Calculations on a C atom (in C6H5CoO; bonded to H, 2 C and Co; one of 5 alike) of the adsorbed product of the step CoCp(CO)2 → Co(C5H5)(CO)* + CO* on pristine Ir(111) (surface coverage 0.98 nm⁻²) with RPBE ΔSCF on r²SCAN+rVV10 geometries (remark: not checked against measurements; the product may have lower forms) yield a core-level C 1s binding-energy shift (relative to C bonded to H, 2 C and Co in gaseous CoCp(CO)2, after adding the adsorbate-free surface's work function) of -1.25 eV.
With transition-state theory on r²SCAN+rVV10, we obtain for RuO4 adsorbed on α-cristobalite SiO2(101) slab terminated with NH2 at 4.9 groups/nm² (A = 1.63 nm², P = 10 Pa) (remark: not checked against measurements; the slab has a lower form; the surface is metastable, as it has a lower form) a log10 of the equilibrium fractional coverage by the intact molecule at 250 °C, ignoring reactions of -7.7.
Calculations on surface decomposition of Ru(CH3)* to Ru* + CH3* over Ru(0001) with rev-vdW-DF2 (remark: this method puts whole depositions too far uphill) yield a ΔE of reaction with adsorbates at infinite separation of -0.09 eV.
With DD-PBE0 on HSE06 geometries, we obtain for sodium incorporated on the hafnium sublattice in monoclinic hafnium oxide in P21/c (charge -2, spin 1/2, about C1 symmetry, nucleus: Hf with 7 O at 2.04 to 2.26 Å, 4.01 Å from the atom with the most spin) (remark: this charge is never the stable one; the isotropic part lacks core polarization) an A_iso(¹⁷⁷Hf) of 10.9 MHz and a ¹⁷⁷Hf dipolar HFC A_dip (A∥ = A_iso + 2A_dip) of 3.11 MHz.
With TASK on r²SCAN geometries, we obtain for InP:S (F-43m, N_S = 3.1×10²⁰ cm⁻³, 1.56% of P sites) (periodically arranged neutral impurities, cell dimensions from r2SCAN+rVV10 for the undoped crystal, no spin-orbit interaction) (remark: not checked against measurements; the Fermi level is uncertain; the sampled k-points may miss some valleys) a Fermi energy E_F above the conduction-band minimum (CBM) of 0.679 eV.
With r²SCAN+rVV10//rev-vdW-DF2, we obtain for CH3N(CH)CHCN(CH2)CH3* + O* -> CH3N(C)CHCN(CH2)CH3* + OH* on Co (0001) (remark: not checked against measurements; its magnetic state may differ from rev-vdW-DF2's) a ΔE of reaction with adsorbates at infinite separation of -0.09 eV.
With r²SCAN, we obtain for an O atom (bonded to 2 In and 2 Zn; 3.01 Å from the defect) at an O vacancy (charge 0; the missing O was bonded to 2 In and 2 Zn; nearest metals In at 1.4 Å, Zn at 2.1 Å, In at 2.7 Å, Zn at 3.2 Å and Zn at 3.3 Å) in a-In-Zn-O (cation ratio In:Zn = 1:3) (remark: such values missed their lab check; a learned potential made the glass; includes a lasting rearrangement of the glass) a C_Q(¹⁷O) of 3.69 MHz and an asymmetry parameter of the nuclear quadrupole interaction of 0.75.
Calculations on an O atom (bonded to 2 In, 1 Ga and 1 Zn at 1.85 to 2.49 Å) in amorphous InGaZnO4 (defect-free, quenched sample 1) with HSE06 on r²SCAN geometries (remark: such values missed their lab check; a learned potential made the glass) yield a C_Q(¹⁷O) of 3.48 MHz.
With r²SCAN, we obtain for wurtzite AlN with Ca on 4.17% of the cation sites and Sn on 4.17% of the cation sites (stress-free, one quasi-random Al44Ca2Sn2N48 cell) a static dielectric tensor component ε_11 = ε_22 at constant strain (3 ∥ c) of 8.15 and a clamped static relative permittivity along the c axis of 9.74.
With rev-vdW-DF2, we obtain for oxygen adatom on the (111) surface of rhodium a shortest O-Rh distance (adsorbate O, surface Rh) of 1.98 angstrom.
Calculations on a Zn atom (bonded to 4 O at 1.86 to 2.17 Å) in a-In-Zn-O (cation ratio In:Zn = 2:1) (quenched sample no. 2, free of defects) with HSE06 on r²SCAN geometries (remark: such values missed their lab check; a learned potential made the glass) yield a ⁶⁷Zn NQCC (C_Q) of 43.7 MHz.
Calculations on the jump of one matrix silicon atom into an adjacent vacant silicon site in orthorhombic HfSi2 (hafnium disilicide) in Cmcm (Si(4c) → Si(4c), d = 3.4 Å, jump vector (0, -0.2, -0.5) in units of a, b, c, shortest Si-Si distance 2.58 Å at the initial site and 2.39 Å at the final site, Si being the nearest neighbor at both) with GGA-PBEsol (remark: not checked against measurements) yield an energy barrier E_b of 1.83 eV and a saddle-point energy relative to the final state of the forward jump of 1.23 eV.
Calculations on the etch step *MoCl3 + *Cl → MoCl4(g) (the Mo is an adatom, and takes Cl from the terrace) on Mo(110) with 3.6×10¹⁴ Cl/cm² on its terrace (1.12 nm² surface cell) with transition-state theory on RPBE//r²SCAN+rVV10 (remark: not checked against measurements; the products lie above the transition state) yield a base-10 logarithm of the rate constant over the barrier, in s⁻¹, at 25 °C of 6.5, a base-10 logarithm of the rate constant over the barrier, in s⁻¹, at 250 °C of 9.4 and a base-10 logarithm of the rate constant over the barrier, in s⁻¹, at 600 °C of 11.0.
Calculations on gaseous InMeCl (name: chloro(methyl)indium) with binary-encounter-Bethe (BEB) theory on Hartree-Fock orbitals with an ωB97M-V threshold (remark: not checked against measurements) yield a σ_ion (total, electron impact, 8 eV) of 0.00381 Å², a σ_ion (total, electron impact, 10 eV) of 0.293 Å², a σ_ion (total, electron impact, 12 eV) of 0.747 Å², a σ_ion (total, electron impact, 15 eV) of 2.11 Å², a σ_ion (total, electron impact, 20 eV) of 4.56 Å² and a σ_ion (total, electron impact, 30 eV) of 7.54 Å².
Calculations on interstitial H near the GeO2/Ge(001) interface (0.8 Å into the amorphous GeO2 from interface 1, bonded to 1 O at charge +1, bonded to 1 O at charge -1, Fermi level at the VBM of Ge, against H2 molecules) with HISS (remark: one site in one model; includes a wider rearrangement of the stack; the H stays a proton, with its electrons on the stack's own atoms; not checked against measurements) yield a formation energy of the defect with charge q = -1 of 1.55 eV.
With r²SCAN + transition-state theory with a kT/h prefactor, we obtain for a regular Si-N bond near the interface of nitrided SiO2 on Si(001) (1.5 Å into the amorphous SiO2 from interface 1, total charge 0, reaction: Si-N + H2O → Si-OH + H-N) (remark: one path at one site in one model; not checked against measurements) a log10 of the zero-point-energy-corrected forward reaction frequency in Hz (s⁻¹) at 125 °C of -1.0, a log10 of the zero-point-energy-corrected forward reaction frequency in Hz (s⁻¹) at 400 °C of 4.9, a log10 of the ZPE-corrected reverse rate constant in s⁻¹ at 125 °C of 1.3 and a log10 of the ZPE-corrected reverse rate constant in s⁻¹ at 400 °C of 6.3.
With rev-vdW-DF2//r²SCAN+rVV10, we obtain for the reaction C5H7O2* + NH3 → Hacac + NH2* at a full inhibitor layer of acetylacetone (enol) (bound by Hacac → C5H7O2* + ½ H2; 2.7 per nm²) on bare Cu(111) surface (1.48 nm² supercell) (remark: r2SCAN+rVV10 missed its lab check on layers' densities and losses; includes a rearrangement of the surface; other bonds change too) a surface reaction barrier starting from the adsorbed state of 0.83 eV.
Calculations on wurtzite AlN with Ga on 8.33% of the cation sites and Y on 8.33% of the cation sites (stress-free, one quasi-random Al40Ga4Y4N48 cell) with r²SCAN (remark: the same calculation in r2SCAN+rVV10 missed its lab check) yield an in-plane optical dielectric constant (perpendicular to c) of 4.56 and a high-frequency dielectric constant parallel to the c axis of 4.69.
Calculations on the reaction cyclo[CH(Si)CHCHCHCH]* → (Cp)* + Si* on Si-terminated PtSi(011) (axes b < a < c) with rev-vdW-DF2 (remark: not checked against measurements) yield a ΔE of reaction with adsorbates at infinite separation of 0.30 eV.
With transition-state theory on HSE06-D3(BJ)//r²SCAN+rVV10, we obtain for the reaction iPrOH → OiPr* + H* (by O-H scission; iPrOH = isopropanol) on a-Al2O3 with an OH site density of 7.2 sites/nm² (A = 1.11 nm², P = 10 Pa) (remark: r2SCAN+rVV10 missed its lab check on sticking probabilities; one patch of a glass that a learned potential made; the product can fall back, so it assumes a further step that takes 1 s; the product is barely a minimum; the slab has a lower form; with estimated vibrations) a log10 of net reaction events per site per second at 150 °C, disregarding competing reactions of -6.8, a log10 of net reaction events per site per second at 250 °C, disregarding competing reactions of -7.9, a log10 of net reaction events per site per second at 350 °C, disregarding competing reactions of -8.9 and a log10 of net reaction events per site per second at 450 °C, disregarding competing reactions of -9.6.
Calculations on Er on Si's site in zinc-blende GeSi in F-43m (ordered model, charge -1, Er relaxed off the site) with r²SCAN yield a d(Er–Ge) for the 3 closest Ge neighboring Er or its starting site of 2.76 angstrom and an erbium–germanium separation for the 4th closest Ge in the combined coordination environment of Er and its unrelaxed site of 2.91 angstrom.
With PBE0-D3(BJ)//ωB97X-D3(BJ), we obtain for the gas-phase dissociative electron attachment e⁻ + Co(CO)2(NO)(NCMe) → Co(CO)2(NCMe) + NO⁻ (NCMe: acetonitrile) (remark: not checked against measurements) a thermochemical onset at 0 K of 1.64 eV.
With optB88-vdW//rev-vdW-DF2, we obtain for the elementary step *MoOCl2 → *MoCl2 + *O on tetragonal-phase MoSi2(110) with mixed Mo/Si termination (remark: this method puts whole depositions too far uphill) a ΔE of reaction with adsorbates at infinite separation of 0.25 eV.
Calculations on gaseous OsF2 (name: osmium difluoride) with binary-encounter-Bethe (BEB) theory on Hartree-Fock orbitals with an ωB97M-V threshold (remark: not checked against measurements; Hartree-Fock's electronic state may differ from DFT's) yield a ⟨σ_ion v⟩ for Maxwellian electrons at kT_e = 2 eV of 8e-17 m³/s, a ⟨σ_ion v⟩ for Maxwellian electrons at kT_e = 3 eV of 7.8e-16 m³/s, a ⟨σ_ion v⟩ for Maxwellian electrons at kT_e = 5 eV of 6e-15 m³/s and a ⟨σ_ion v⟩ for Maxwellian electrons at kT_e = 10 eV of 3.7e-14 m³/s.